[DFT-HSE06] CuNbI2Cl6 (Cm): calculated min. direct gap = 1.53 eV